Simulation summary

r2SCAN meta-GGA run on ScFe12 (space group Immm), neutral Fe vacancy (site 2 of 3), 26-atom cell finished: average DOS within approximately ±0.4 eV of the Fermi level = 0.666 states/eV per atom, spin polarisation near the Fermi level = -52.07 %, net spin magnetisation per cell = 58.96 μ_B, largest local magnetic moment (spin contribution) = 3.223 μ_B
r2SCAN meta-GGA run on SrAgP (space group P6_3/mmc), (11-20) surface, 4.4 Å film finished: surface energy per unit area = 0.89 J/m2
r2SCAN meta-GGA run on V5Cr4Ni (space group P4/mmm), (101) surface, 8.5 Å film finished: average DOS within approximately ±0.2 eV of the Fermi level = 0.930 states/eV per atom
DFT (PBEsol) run on ScAl2B3N6 (space group P31m) (remark: doubtful: the cell and its end members may not have kept one structure) finished: ΔE_mix vs. P3m1 AlBN2 and P3m1 ScBN2 = 10.96 meV/atom
HSE06 hybrid DFT run on WMoS4, neutral S-on-W antisite in a sheet, 24-atom cell finished: E_vac − E_CBM = 5.16 eV
r2SCAN meta-GGA run on InGaAl2N4 (space group I-42m) finished: lattice parameter along the a axis = 4.564 angstrom, lattice constant c = 9.057 angstrom
HSE06 hybrid DFT run on MgBeSe2 (space group Cm), As at the Se position (next to 1 Be), 1 in 24 finished: substitutional energy = 2.71 eV
r2SCAN meta-GGA run on NbMo5 (space group C2/m) finished: average DOS within approximately ±0.4 eV of the Fermi level = 0.529 states/eV per atom, polycrystalline shear modulus in the Voigt-Reuss-Hill approximation = 117.0 GPa, modulus of elasticity (Hill average) = 304.7 GPa, Hill-averaged Poisson ratio = 0.302, aggregate compressional wave velocity VP = 6.450 km s⁻¹, transverse sound velocity vt of the polycrystalline aggregate = 3.433 km s⁻¹